According to DFT (r2SCAN), Co₆₈P₁₆Y₁₆ metallic glass (remark: a learned potential made the glass) has a gravimetric density of 7.057 g/cm^3, an average coordination number Z of 11.6, a mean bond distance of 2.655 Å and an E_form of -0.279 eV per atom.
According to r2SCAN with HSE06's shift, a-Nb₀.₅Zr₀.₅O₂.₂₅ (remark: a learned potential made the glass) has a calculated Tauc gap energy E_T of 4.34 eV and a refractive index n at λ = 633 nm of 2.200.
According to r2SCAN with HSE06's shift, a-As₈S₅Se₈₇ (remark: a learned potential made the glass) has a refractive index n at λ = 1550 nm of 2.602.
According to r2SCAN+rVV10, a-Ge₁₅S₄₇Te₃₈ (remark: a learned potential made the glass) has a gravimetric density of 3.988 g/cm^3, a Young's modulus of 16.8 GPa, an average coordination number Z of 2.41, a mean bond distance of 2.421 Å and an E_form of -0.0616 eV per atom.
At the DFT (r2SCAN) level, a-Si₀.₈₇Mg₀.₁₃OxNy (N/(N+O) = 0.58) (remark: a learned potential made the glass) shows a static dielectric constant of 7.25.
At the DFT (r2SCAN) level, a-Al₀.₇₁La₀.₁₅Ba₀.₁₄OxNy (N/(N+O) = 0.32) (remark: a learned potential made the glass) shows a static dielectric constant of 12.3.
According to r2SCAN with HSE06's shift, a-Al₀.₄₆Si₀.₄₂Ca₀.₁₂OxNy (N/(N+O) = 0.17) (remark: a learned potential made the glass) has a calculated Tauc gap energy E_T of 5.69 eV and a refractive index n at λ = 633 nm of 1.682.
According to hybrid DFT (HSE06), a-Al₀.₅La₀.₄₁Si₀.₀₉O₁.₅₄₅ (remark: a learned potential made the glass) has a calculated E_gap (incl. tail states) of 5.31 eV.
According to r2SCAN+rVV10, a-Bi₀.₃₉Pb₀.₂₄Te₀.₃₇O₁.₅₆₅ (remark: a learned potential made the glass) has a gravimetric density of 7.418 g/cm^3, a Young's modulus of 36.2 GPa, an average cation coordination number of 4.72, a mean bond distance of 2.244 Å and an E_form of -1.24 eV per atom.
At the r2SCAN with HSE06's shift level, amorphous Al62B20Si18 oxide (remark: a learned potential made the glass) shows a calculated Tauc gap energy E_T of 6.13 eV and a refractive index n at λ = 633 nm of 1.593.
At the r2SCAN with HSE06's shift level, amorphous Zr83Sc17 oxide (remark: a learned potential made the glass) shows a calculated Tauc gap energy E_T of 5.12 eV and a refractive index n at λ = 633 nm of 2.181.
According to a learned potential, a-Si₀.₇₂Ta₀.₂₈OxNy (N/(N+O) = 0.4) has a specific mass of 4.274 g/cm^3, a number density of 73.10 atoms/nm³ and an average cation coordination number of 4.296.
At the DFT (r2SCAN) level, Co₀.₈Nb₀.₂ metallic glass (remark: a learned potential made the glass) shows a gravimetric density of 8.914 g/cm^3, an average coordination number Z of 12.5, a mean bond distance of 2.596 Å and an E_form of 0.0781 eV per atom.
At the DFT (r2SCAN) level, a-Ga₀.₇₆Al₀.₂₄O₁.₅ (remark: a learned potential made the glass) shows a static dielectric constant of 10.6.
According to DFT (r2SCAN), amorphous Mg50Al28Ta13Si9 oxide (remark: a learned potential made the glass) has an E_form of -2.977 eV per atom.
At the DFT (r2SCAN) level, a-Ga₀.₃₈Sn₀.₃₃In₀.₂₉O₁.₆₆₅ (remark: a learned potential made the glass) shows a static dielectric constant of 14.1.